Calculated properties

- Pd$_{6}$SeTe$_{3}$ (R3): PBEsol near-Fermi-level density of states (DOS, window half-width ≈ 0.2 eV) 0.315 states/eV per atom
- Pd6GeSi2 (P-6): rSCAN near-Fermi-level density of states (DOS, window half-width ≈ 0.2 eV) 0.205 states/eV per atom
- Al$_{2}$GaZr (I4/mmm): r2SCAN near-Fermi-level density of states (DOS, window half-width ≈ 0.2 eV) 0.287 states/eV per atom, mean magnitude of the group velocity on the Fermi surface 7.270 10⁵ m/s
- Cu$_{2}$Hf (P6/mmm): HSE06 near-Fermi-level density of states (DOS, window half-width ≈ 0.2 eV) 0.355 states/eV per atom, mean magnitude of the group velocity on the Fermi surface 5.670 10⁵ m/s
- BPt (Pnma): HSE06 near-Fermi-level density of states (DOS, window half-width ≈ 0.2 eV) 0.133 states/eV per atom
- AgMgSr$_{2}$ (P4/mmm), with the lattice vectors of Sr$_{2}$AgZn: MS2 near-Fermi-level density of states (DOS, window half-width ≈ 0.2 eV) 0.913 states/eV per atom
- Ir$_{2}$Si (Fm$\bar{3}$m): vdW-DF3-opt1 near-Fermi-level density of states (DOS, window half-width ≈ 0.2 eV) 0.824 states/eV per atom, mean magnitude of the group velocity on the Fermi surface 6.539 10⁵ m/s, Hill-averaged shear modulus G$_{H}$ 68.49 GPa, Young's modulus (Voigt–Reuss–Hill average) 189.2 GPa, C$_{11}$ 453.8 GPa, C$_{12}$ 170.5 GPa
- AlC$_{2}$Hf (P4/mmm), -1.2% axial strain in the [001] direction: HISS near-Fermi-level density of states (DOS, window half-width ≈ 0.2 eV) 0.482 states/eV per atom, mean magnitude of the group velocity on the Fermi surface 5.136 10⁵ m/s, total energy per atom referenced to zero strain 2.083 meV atom⁻¹, uniaxial stress σ (positive in tension) -4.897 GPa
- SrPtP (P-6m2): PBEsol near-Fermi-level density of states (DOS, window half-width ≈ 0.2 eV) 0.457 states/eV per atom, mean magnitude of the group velocity on the Fermi surface 6.030 10⁵ m/s, direction-averaged Drude plasma frequency 5.027 eV, in-plane Drude plasma frequency 6.046 eV, Drude plasma energy ħω_p along the c axis 1.645 eV, direction-averaged ρλ 14.99 10⁻¹⁶ Ω m²
- BaLa2Se3 (P-3m1), +2.4% shear strain between [11-20] and [0001]: HSE06 near-Fermi-level density of states (DOS, window half-width ≈ 0.2 eV) 0.313 states/eV per atom, total energy per atom referenced to zero strain 2.581 meV atom⁻¹, shear stress 1.134 GPa
- As$_{2}$GaN$_{2}$Sb$_{3}$ (Cmm2), with the lattice vectors of In$_{3}$GaN$_{2}$As$_{2}$: r2SCAN near-Fermi-level density of states (DOS, window half-width ≈ 0.2 eV) 0.281 states/eV per atom
- Ir$_{7}$Ni (Fm$\bar{3}$m): r2SCAN near-Fermi-level density of states (DOS, window half-width ≈ 0.2 eV) 0.801 states/eV per atom, spin polarization near the Fermi level -9.73 %, largest atomic spin magnetic moment 1.120 μ_B
- AuGa$_{3}$Sr$_{2}$ (P$\bar{6}$m2): HSE06 near-Fermi-level density of states (DOS, window half-width ≈ 0.2 eV) 0.564 states/eV per atom
- TiAl3-type InPd$_{3}$: PBEsol near-Fermi-level density of states (DOS, window half-width ≈ 0.2 eV) 0.433 states/eV per atom, mean magnitude of the group velocity on the Fermi surface 6.090 10⁵ m/s, direction-averaged Drude plasma frequency 5.673 eV, in-plane Drude plasma frequency 5.338 eV, Drude plasma energy ħω_p along the c axis 6.291 eV, direction-averaged ρλ 11.27 10⁻¹⁶ Ω m²
- BaGaRh (P4/nmm), with the lattice vectors of SrRhGa: PBEsol+SOC near-Fermi-level density of states (DOS, window half-width ≈ 0.2 eV) 0.481 states/eV per atom
- IrNiPtZr (Pmmm): PBEsol near-Fermi-level density of states (DOS, window half-width ≈ 0.2 eV) 0.782 states/eV per atom, mean magnitude of the group velocity on the Fermi surface 2.967 10⁵ m/s, spin polarization near the Fermi level -5.67 %, Hill-averaged shear modulus G$_{H}$ 118.0 GPa, Young's modulus (Voigt–Reuss–Hill average) 304.9 GPa, largest atomic spin magnetic moment 0.094 μ_B
- Sc2SiTe (R3m): PBEsol near-Fermi-level density of states (DOS, window half-width ≈ 0.2 eV) 0.328 states/eV per atom, mean magnitude of the group velocity on the Fermi surface 4.163 10⁵ m/s, Hill-averaged shear modulus G$_{H}$ 33.66 GPa, Young's modulus (Voigt–Reuss–Hill average) 87.56 GPa, C$_{11}$ 107.3 GPa, C$_{12}$ 48.33 GPa
- P$_{4}$SbY$_{5}$ (Immm), under +6.75% shear between [010] and [001]: HSE06 near-Fermi-level density of states (DOS, window half-width ≈ 0.2 eV) 0.082 states/eV per atom, total energy per atom referenced to zero strain 15.06 meV atom⁻¹, shear stress 2.949 GPa
- MoTa$_{4}$Ti (C2/m), +0.75% axial strain in the [100] direction: PBEsol near-Fermi-level density of states (DOS, window half-width ≈ 0.2 eV) 1.316 states/eV per atom, total energy per atom referenced to zero strain 0.545 meV atom⁻¹, uniaxial stress σ (positive in tension) 1.282 GPa
- HfTa$_{2}$W$_{3}$ (Cmm2), with the lattice vectors of TiTa$_{2}$W$_{3}$: HSE06 near-Fermi-level density of states (DOS, window half-width ≈ 0.2 eV) 0.700 states/eV per atom
- α-PtTi: LDA near-Fermi-level density of states (DOS, window half-width ≈ 0.2 eV) 1.029 states/eV per atom, mean magnitude of the group velocity on the Fermi surface 3.318 10⁵ m/s
- TaPt2 (Cmcm), +1.5% shear strain between [001] and [100]: PBEsol near-Fermi-level density of states (DOS, window half-width ≈ 0.2 eV) 0.441 states/eV per atom, total energy per atom referenced to zero strain 1.174 meV atom⁻¹, shear stress 1.614 GPa
- VIr3 (Pm-3m): PBEsol near-Fermi-level density of states (DOS, window half-width ≈ 0.2 eV) 0.553 states/eV per atom, mean magnitude of the group velocity on the Fermi surface 4.734 10⁵ m/s
- SrCaRh4Sn4 (Cmmm): TM near-Fermi-level density of states (DOS, window half-width ≈ 0.2 eV) 0.404 states/eV per atom
- Cd$_{3}$Pd$_{2}$ (P$\bar{3}$m1): HSE06 near-Fermi-level density of states (DOS, window half-width ≈ 0.2 eV) 0.287 states/eV per atom
- CGe$_{4}$Si$_{3}$ (P3m1): PBEsol+SOC near-Fermi-level density of states (DOS, window half-width ≈ 0.2 eV) 0.102 states/eV per atom
- In$_{2}$N (P6$_{3}$mc): LDA near-Fermi-level density of states (DOS, window half-width ≈ 0.2 eV) 0.220 states/eV per atom
- Ir$_{5}$Mo (Cmmm): WC near-Fermi-level density of states (DOS, window half-width ≈ 0.2 eV) 0.725 states/eV per atom
- Cr$_{5}$Ti (C2/m), -2.4% biaxial strain parallel to (010), zero out-of-plane strain: r2SCAN near-Fermi-level density of states (DOS, window half-width ≈ 0.2 eV) 0.589 states/eV per atom, total energy per atom referenced to zero strain 24.33 meV atom⁻¹, average in-plane normal stress (+ tensile, − compressive) -14.20 GPa
- Nb$_{2}$Si$_{6}$W (C222), with the lattice vectors of V$_{2}$WSi$_{6}$: rev-vdW-DF2 near-Fermi-level density of states (DOS, window half-width ≈ 0.2 eV) 0.299 states/eV per atom
- PtTe (R$\bar{3}$m): r2SCAN+D3(BJ) near-Fermi-level density of states (DOS, window half-width ≈ 0.2 eV) 0.442 states/eV per atom, mean magnitude of the group velocity on the Fermi surface 8.294 10⁵ m/s
- CNbSiZr (P$\bar{3}$m1), with the lattice vectors of ZrNbCGe: PBEsol near-Fermi-level density of states (DOS, window half-width ≈ 0.2 eV) 0.382 states/eV per atom